Computed values

crystal, space group, theory, result
half-Heusler GdPtBi, -, r2SCAN+rVV10, αs (opaque sample) 54 %; visible light transmittance of a 10 nm film 20 %; average imaginary part of the interband relative permittivity (800–2500 nm) 11
Mo3Al8, "C2/m, no. 12", DFT-r2SCAN, αs (opaque sample) 52 %; visible light transmittance of a 10 nm film 19 %; hyperbolic bandwidth 0.00 eV; average imaginary part of the interband relative permittivity (800–2500 nm) 8.5
SrGaSb, "Pnma, no. 62", r2SCAN+rVV10, αs (opaque sample) 55 %; visible light transmittance of a 10 nm film 24 %; hyperbolic bandwidth 0.00 eV; average imaginary part of the interband relative permittivity (800–2500 nm) 12
RhBiAs, "P21/c, no. 14", DFT-r2SCAN, αs (opaque sample) 46 %; visible light transmittance of a 10 nm film 14 %; hyperbolic bandwidth 0.00 eV; average imaginary part of the interband relative permittivity (800–2500 nm) 23
SnGe7, "P-43m, no. 215", DFT-r2SCAN, αs (opaque sample) 56 %; visible light transmittance of a 10 nm film 28 %; average imaginary part of the interband relative permittivity (800–2500 nm) 5.3
In2SnSe, "I-42d, no. 122", r2SCAN+rVV10, αs (opaque sample) 60 %; visible light transmittance of a 10 nm film 35 %; hyperbolic bandwidth 0.00 eV; average imaginary part of the interband relative permittivity (800–2500 nm) 5.2
CaHgGe, "P63mc, no. 186", DFT-r2SCAN, αs (opaque sample) 45 %; visible light transmittance of a 10 nm film 11 %; hyperbolic bandwidth 0.00 eV; average imaginary part of the interband relative permittivity (800–2500 nm) 12
Sc4NiBi2, "I4/mcm, no. 140", DFT-r2SCAN, αs (opaque sample) 50 %; visible light transmittance of a 10 nm film 32 %; hyperbolic bandwidth 0.00 eV; average imaginary part of the interband relative permittivity (800–2500 nm) 28
HfNiSi, Pnma, DFT-r2SCAN, αs (opaque sample) 46 %; visible light transmittance of a 10 nm film 23 %; hyperbolic bandwidth 0.00 eV; average imaginary part of the interband relative permittivity (800–2500 nm) 33
RhGeO4, "Cmmm, no. 65", DFT-r2SCAN, αs (opaque sample) 76 %; visible light transmittance of a 10 nm film 75 %; average imaginary part of the interband relative permittivity (800–2500 nm) 8.1
Si3C, "P-4m2, no. 115", DFT-r2SCAN, αs (opaque sample) 70 %; visible light transmittance of a 10 nm film 63 %; hyperbolic bandwidth 0.00 eV; average imaginary part of the interband relative permittivity (800–2500 nm) 3.6
MoP4, C2/c, DFT-r2SCAN, αs (opaque sample) 56 %; visible light transmittance of a 10 nm film 30 %; hyperbolic bandwidth 0.00 eV; average imaginary part of the interband relative permittivity (800–2500 nm) 5.2
Ba2CaSn2, C2/m, DFT-r2SCAN, αs (opaque sample) 57 %; visible light transmittance of a 10 nm film 26 %; hyperbolic bandwidth 0.00 eV; average imaginary part of the interband relative permittivity (800–2500 nm) 8.9
antiperovskite Sr3SnO, Pm-3m, r2SCAN+rVV10, αs (opaque sample) 65 %; visible light transmittance of a 10 nm film 43 %; average imaginary part of the interband relative permittivity (800–2500 nm) 7.1
AuSi, "Cmcm, no. 63", DFT-r2SCAN, αs (opaque sample) 55 %; visible light transmittance of a 10 nm film 22 %; hyperbolic bandwidth 0.00 eV; average imaginary part of the interband relative permittivity (800–2500 nm) 11
ScPdAs, "P63mc, no. 186", DFT-r2SCAN, αs (opaque sample) 54 %; visible light transmittance of a 10 nm film 23 %; hyperbolic bandwidth 0.00 eV; average imaginary part of the interband relative permittivity (800–2500 nm) 14
CaLaAuSn, "F-43m, no. 216", DFT-r2SCAN, αs (opaque sample) 43 %; visible light transmittance of a 10 nm film 22 %; average imaginary part of the interband relative permittivity (800–2500 nm) 40
Eu4As2O, "I4/mmm, no. 139", r2SCAN+rVV10, αs (opaque sample) 69 %; visible light transmittance of a 10 nm film 60 %; hyperbolic bandwidth 0.00 eV; average imaginary part of the interband relative permittivity (800–2500 nm) 12
PdUSe3, "Pnma, no. 62", DFT-r2SCAN, αs (opaque sample) 59 %; visible light transmittance of a 10 nm film 32 %; hyperbolic bandwidth 0.00 eV; average imaginary part of the interband relative permittivity (800–2500 nm) 12
Ba2ZnSn, "P21/m, no. 11", DFT-r2SCAN, αs (opaque sample) 55 %; visible light transmittance of a 10 nm film 34 %; hyperbolic bandwidth 0.00 eV; average imaginary part of the interband relative permittivity (800–2500 nm) 18
Hg2SnSiAs4, "I-4, no. 82", r2SCAN+rVV10, αs (opaque sample) 57 %; visible light transmittance of a 10 nm film 32 %; hyperbolic bandwidth 0.00 eV; average imaginary part of the interband relative permittivity (800–2500 nm) 5.9
WAl3, "C2/m, no. 12", DFT-r2SCAN, αs (opaque sample) 50 %; visible light transmittance of a 10 nm film 18 %; hyperbolic bandwidth 0.00 eV; average imaginary part of the interband relative permittivity (800–2500 nm) 14
YAsSe, Pnma, DFT-r2SCAN, αs (opaque sample) 56 %; visible light transmittance of a 10 nm film 34 %; hyperbolic bandwidth 0.00 eV; average imaginary part of the interband relative permittivity (800–2500 nm) 16
Ba3Ag2Zn2P4, "P-3m1, no. 164", r2SCAN+rVV10, αs (opaque sample) 65 %; visible light transmittance of a 10 nm film 32 %; hyperbolic bandwidth 0.00 eV; average imaginary part of the interband relative permittivity (800–2500 nm) 0.49
La4Bi3As, "Cmmm, no. 65", r2SCAN+rVV10, αs (opaque sample) 61 %; visible light transmittance of a 10 nm film 41 %; hyperbolic bandwidth 0.00 eV; average imaginary part of the interband relative permittivity (800–2500 nm) 11
Sr2Au2BiP, "P-6m2, no. 187", r2SCAN+rVV10, αs (opaque sample) 57 %; visible light transmittance of a 10 nm film 23 %; hyperbolic bandwidth 0.13 eV; average imaginary part of the interband relative permittivity (800–2500 nm) 7.8
CuGeSiP3, "Cm, no. 8", DFT-r2SCAN, αs (opaque sample) 61 %; visible light transmittance of a 10 nm film 32 %; hyperbolic bandwidth 0.00 eV; average imaginary part of the interband relative permittivity (800–2500 nm) 1.4
Ag2RuO4, "C2/m, no. 12", DFT-r2SCAN, αs (opaque sample) 56 %; visible light transmittance of a 10 nm film 41 %; hyperbolic bandwidth 0.00 eV; average imaginary part of the interband relative permittivity (800–2500 nm) 23
NaCdBi, "P63mc, no. 186", r2SCAN+rVV10, αs (opaque sample) 53 %; visible light transmittance of a 10 nm film 19 %; hyperbolic bandwidth 0.00 eV; average imaginary part of the interband relative permittivity (800–2500 nm) 7.2
ScNbAs2, "R3m, no. 160", DFT-r2SCAN, αs (opaque sample) 50 %; visible light transmittance of a 10 nm film 25 %; hyperbolic bandwidth 0.00 eV; average imaginary part of the interband relative permittivity (800–2500 nm) 18
LaGaN, "R-3m, no. 166", DFT-r2SCAN, αs (opaque sample) 63 %; visible light transmittance of a 10 nm film 37 %; hyperbolic bandwidth 0.00 eV; average imaginary part of the interband relative permittivity (800–2500 nm) 7.1
Ba2Pd6GaP, R-3m, DFT-r2SCAN, αs (opaque sample) 48 %; visible light transmittance of a 10 nm film 28 %; hyperbolic bandwidth 0.00 eV; average imaginary part of the interband relative permittivity (800–2500 nm) 30